DFT results

Calculations on a neutral F vacancy defect (site 3 of 3) in a sheet of MgSb2F8 (33-atom cell) with r2SCAN yield a thickness d from the bottommost to the topmost atom of 2.972 Å, an avg. 1NN radial relaxation around the defect (+ outward, − inward) of -0.019 Å and a largest atomic shift in the host crystal of 0.280 Å.

With HSE06, we obtain for neutral antisite Sc on the Bi sublattice in a sheet of ScBiTe3 (35-atom cell) a thickness d from the bottommost to the topmost atom of 7.170 Å, an avg. 1NN radial relaxation around the defect (+ outward, − inward) of -0.179 Å and a largest atomic shift in the host crystal of 0.290 Å.

Calculations on neutral antisite Ti on the Zr sublattice (site 2 of 2) in a sheet of Zr2TiPdTe8 (36-atom cell) with r2SCAN yield a thickness d from the bottommost to the topmost atom of 3.594 Å, an avg. 1NN radial relaxation around the defect (+ outward, − inward) of -0.124 Å and a largest atomic shift in the host crystal of 0.300 Å.

Calculations on a Ta substitutional on Nb in a sheet of HfNb2Se6 (1 in 6) with r2SCAN (remark: doubtful: the cells may differ in a second way, such as a distortion that only some of them made, so their differences needn't come from the stated change) yield a thickness d from the bottommost to the topmost atom of 3.635 Å and a doped-site bond distance d_avg, averaged over the 6 nearest neighbours of 2.595 Å.